Calculations on the (001) facet of Cu2ZrTe3 (space group No. 12) (21.4 Å film) with DFT-PBEsol yield an E_surf of 0.4 J m⁻².